Simulation summary

r2SCAN+rVV10 run on OH-terminated anatase TiO₂(001) (4.7 terminal OH nm⁻²), C atom (bonded to H, C and N; 1.2 Å above the adsorbate-free surface's top heavy atom) of intact adsorbed imidazole, adsorbate coverage of 0.78 per nm² (remark: the real surface's full reconstruction is left out) finished: r(C-H) = 1.08 angstrom, C-C bond distance = 1.36 angstrom, r(C-N) = 1.38 angstrom
r2SCAN+rVV10 run on dried a-SiO₂ slab with a free OH coverage of 1.4 nm⁻² and strained Si exposed at the surface, C atom (bonded to 3 H and C; 0.4 Å below the adsorbate-free surface's top heavy atom; one of 2 alike) of intact adsorbed AlEt3, adsorbate coverage of 0.69 per nm² (remark: one small patch, and a learned potential made the glass; the surface is metastable, as it has a lower form; at best metastable, as a reacted form is lower) finished: r(C-H) = 1.10 angstrom, C-C bond distance = 1.54 angstrom